DFT results

- ordered In0.5Ga0.5Se0.5Te0.5 (P3m1, #156), +5.4% shear, axes [11-20] and [1-100]: PBE+D3(BJ) mean distance to the nearest neighbour 2.629 Å, shortest distance from Ga to its first shell of neighbours 2.456 Å, longest distance from Ga to its first shell of neighbours 2.694 Å
- Ta4B3 (R3m, #160), in the unit cell of Ta4C3: PBE mean distance to the nearest neighbour 2.211 Å, mean distance from the B site to its 6 nearest neighbours 2.232 Å
- TaNbO5 (Pmm2), +2.4% shear strain between [100] and [010]: PBEsol mean distance to the nearest neighbour 1.885 Å, shortest distance from Nb to its first shell of neighbours 1.800 Å, longest distance from Nb to its first shell of neighbours 2.196 Å
- ordered In0.25Ga0.75P0.5Sb0.5 (R3m, #160), in the unit cell of InGa3As2Sb2: PBE mean distance to the nearest neighbour 2.585 Å, mean distance from the P site to its 4 nearest neighbours 2.593 Å
- NbTe2 (R3m), on the lattice of MoTe2: rev-vdW-DF2 mean distance to the nearest neighbour 2.786 Å, mean distance from the Nb site to its 6 nearest neighbours 2.786 Å
- CaMnBi2 (P4/nmm), +3.6% biaxial strain in the (100) plane, other dimensions held: PBEsol mean distance to the nearest neighbour 3.054 Å, shortest distance from Ca to its first shell of neighbours 3.415 Å, longest distance from Ca to its first shell of neighbours 3.693 Å
- MgSc6HfO12 (C2), -1.5% biaxial strain in the (001) plane, other dimensions held: PBE mean distance to the nearest neighbour 1.997 Å, shortest distance from Mg to its first shell of neighbours 2.024 Å, longest distance from Mg to its first shell of neighbours 3.144 Å
- Ba4InNbO8 (C2/m, #12), (100) biaxial strain, ε∥ = +3%, ε⊥ = 0: r2SCAN mean distance to the nearest neighbour 2.249 Å, shortest distance from In to its first shell of neighbours 2.134 Å, longest distance from In to its first shell of neighbours 2.319 Å
- Sn5STe4 (I4/mmm), on the lattice of Pb5STe4: PBE mean distance to the nearest neighbour 3.082 Å, mean distance from the Sn site to its 6 nearest neighbours 3.239 Å
- SnSSe (P2/m, #10), uniaxial [001] strain of +3%, laterally clamped: PBE+D3(BJ) mean distance to the nearest neighbour 2.652 Å, shortest distance from S to its first shell of neighbours 2.614 Å, longest distance from S to its first shell of neighbours 2.646 Å
- Sn4Ge3Si5 (Cm), +2% biaxial strain in the (010) plane, other dimensions held: LDA mean distance to the nearest neighbour 2.459 Å, shortest distance from Si to its first shell of neighbours 2.333 Å, longest distance from Si to its first shell of neighbours 2.664 Å
- WSe2, 2D slab: PBEsol mean distance to the nearest neighbour 2.544 Å, height between the outermost atoms 3.462 Å, lattice constant a 3.228 Å, mean distance from the W site to its 6 nearest neighbours 2.544 Å
- MnFeCo3Ni3 (R-3m, #166), (0001) biaxial strain, ε∥ = +1.6%, ε⊥ = 0: PBEsol mean distance to the nearest neighbour 2.484 Å, shortest distance from Fe to its first shell of neighbours 2.484 Å, longest distance from Fe to its first shell of neighbours 2.500 Å
- Cr3Fe3Sn2 (P-6m2, #187), uniaxial [0001] strain of +2%, laterally clamped: PBE mean distance to the nearest neighbour 2.467 Å, shortest distance from Sn to its first shell of neighbours 2.755 Å, longest distance from Sn to its first shell of neighbours 2.891 Å
- 21R-SiC (R3m), +1.6% biaxial strain in the (10-10) plane, other dimensions held: PBEsol mean distance to the nearest neighbour 1.898 Å, shortest distance from C to its first shell of neighbours 1.897 Å, longest distance from C to its first shell of neighbours 1.922 Å
- ordered Cd0.8Hg0.2Se0.4Te0.6 (Imm2, #44), (100) biaxial strain, ε∥ = +1%, ε⊥ = 0: PBEsol mean distance to the nearest neighbour 2.749 Å, shortest distance from Hg to its first shell of neighbours 2.823 Å, longest distance from Hg to its first shell of neighbours 2.823 Å
- ordered Mo0.875W0.125 (Im-3m, #229), uniaxial [001] strain of -3%, laterally clamped: PBEsol mean distance to the nearest neighbour 2.687 Å, shortest distance from Mo to its first shell of neighbours 2.687 Å, longest distance from Mo to its first shell of neighbours 2.687 Å
- Pt2Pd2GeSi3 (Pm), +2% biaxial strain in the (001) plane, other dimensions held: PBEsol mean distance to the nearest neighbour 2.454 Å, shortest distance from Pt to its first shell of neighbours 2.432 Å, longest distance from Pt to its first shell of neighbours 3.043 Å
- TiGePTe2, 2D slab, -1% equibiaxial in-plane strain: PBEsol mean distance to the nearest neighbour 2.639 Å, height between the outermost atoms 6.885 Å, shortest distance from Ge to its first shell of neighbours 2.641 Å, longest distance from Ge to its first shell of neighbours 2.822 Å
- SnTiSSe3, 2D slab: r2SCAN mean distance to the nearest neighbour 2.557 Å, height between the outermost atoms 3.117 Å, lattice constant a 3.648 Å, lattice constant b 6.509 Å, mean distance from the Ti site to its 6 nearest neighbours 2.554 Å
- Mo3IrCuAl3 (P3m1), +2% biaxial strain in the (0001) plane, other dimensions held: PBEsol mean distance to the nearest neighbour 2.595 Å, shortest distance from Al to its first shell of neighbours 2.501 Å, longest distance from Al to its first shell of neighbours 3.181 Å
- ordered Mg2Ge0.5Si0.5O4 (P3m1, #156), (10-10) biaxial strain, ε∥ = +2.25%, ε⊥ = 0: PBEsol mean distance to the nearest neighbour 1.825 Å, shortest distance from Mg to its first shell of neighbours 2.052 Å, longest distance from Mg to its first shell of neighbours 2.326 Å
- Cs2LiSbCl6 (P4/mmm, #123), in the unit cell of Cs2LiSbBr6: LDA mean distance to the nearest neighbour 2.811 Å, mean distance from the Cl site to its 2 nearest neighbours 2.716 Å
- VTaTe4 (P2/m), on the lattice of VPtTe4: PBEsol mean distance to the nearest neighbour 2.727 Å, mean distance from the Ta site to its 6 nearest neighbours 2.776 Å